Simulation summary

Ag5S2Cl (C2/m) by DFT (PBEsol) → formation energy from the elements -0.11 eV per atom
Na2BeGeAs2 (P3m1) by SCAN → formation energy from the elements -0.41 eV per atom
PtGe4 (P3_121) by r2SCAN meta-GGA → formation energy from the elements -0.06 eV per atom
PtNiAl2 (Fm-3m) by DFT (PBEsol) → formation energy from the elements -0.83 eV per atom
C18H10Cl2As2O4 (P2_1/c) by rVV10 → formation energy from the elements -0.19 eV per atom
K2Na2PoS (P4/nmm) by DFT (PBEsol) → formation energy from the elements -0.94 eV per atom
Pb4P5N3 (R3) by SCAN (remark: doubtful: it includes the strain energy of another functional's geometry) → formation energy from the elements 0.21 eV per atom
W4SeTe7 (Pm) by vdW-DF-cx (remark: doubtful: it includes the strain energy of another functional's geometry) → formation energy from the elements -0.04 eV per atom